DFT-LDA gives polar orthorhombic (Pca21) ZrO2 with Ce on 18.8% of the cation sites (stress-free, one quasi-random Zr26Ce6O64 cell, uniform polarization reversal with oxygen crossing the cation planes, through Pbcm) (remark: not checked against measurements) a ferroelectric switching barrier of 126.4 meV per formula unit, a total energy change on polarization reversal with the dopant configuration frozen of 0.9 meV per formula unit and a ½ΔP on switching, c-axis component of 78.5 μC/cm2.

r2SCAN+rVV10 gives polar orthorhombic (Pca21) Hf0.5Zr0.5O2 with Ge on 3.12% of the cation sites and uncompensated vacancies on 3.12% of the O sites (stress-free, one quasi-random Zr16Hf15GeO62 cell, uniform polarization reversal with oxygen crossing the cation planes, through Pbcm) (remark: not checked against measurements) a ferroelectric switching barrier of 133.2 meV per formula unit, a total energy change on polarization reversal with the dopant configuration frozen of 14.6 meV per formula unit and a ½ΔP on switching, c-axis component of 66.7 μC/cm2.

DFT-LDA predicts that Sr-doped polar orthorhombic ZrO<sub>2</sub> (Pca2₁) with Sr on 3.12% of cation sites and charge-compensating vacancies on 1.56% of O sites ((001) film at 0% biaxial strain, one quasi-random Zr31SrO63 cell, uniform polarization reversal with oxygen crossing the cation planes, through Pbcm) (remark: not checked against measurements) has a ferroelectric switching barrier of 132.7 meV per formula unit, a total energy change on polarization reversal with the dopant configuration frozen of -0.1 meV per formula unit and a ½ΔP on switching, c-axis component of 64.6 μC/cm2.

HSE06 on r2SCAN+rVV10 geometries gives wurtzite GaN with 16.7% Y on the cation sublattice ((0001) film at -2% biaxial strain, one quasi-random Ga40Y8N48 cell, lowest unconstrained path found for polarization reversal in 48 formula units) (remark: not checked against measurements) a ferroelectric switching barrier of 88.0 meV per formula unit.

HSE06 on r2SCAN+rVV10 geometries predicts that polar orthorhombic (Pca21) ZrO2 with Sb on 18.8% of the cation sites and compensating vacancies on 4.69% of the O sites (stress-free, one quasi-random Zr26Sb6O61 cell, uniform polarization reversal with oxygen crossing the cation planes, through Pbcm) (remark: not checked against measurements) has a ferroelectric switching barrier of 180.7 meV per formula unit.

r2SCAN+rVV10 predicts that Y-doped polar orthorhombic Hf<sub>0.5</sub>Zr<sub>0.5</sub>O<sub>2</sub> (Pca2₁) with Y on 6.25% of cation sites and charge-compensating vacancies on 1.56% of O sites ((111) film at -1% biaxial strain, one quasi-random Hf15Zr15Y2O63 cell, uniform polarization reversal through the tetragonal structure) (remark: not checked against measurements; probably an upper bound) has a ferroelectric switching barrier of 50.8 meV per formula unit.

r2SCAN+rVV10 predicts that wurtzite GaN with B on 8.33% of the cation sites ((0001) film at -2% biaxial strain, one quasi-random Ga44B4N48 cell, lowest unconstrained path found for polarization reversal in 48 formula units) (remark: not checked against measurements) has a ferroelectric switching barrier of 125.7 meV per formula unit.

HSE06 on r2SCAN+rVV10 geometries gives polar orthorhombic ZrO<sub>2</sub> (space group Pca2₁) ((001) film at -2% biaxial strain, uniform polarization reversal through the tetragonal structure) (remark: not checked against measurements) a ferroelectric switching barrier of 42.7 meV per formula unit.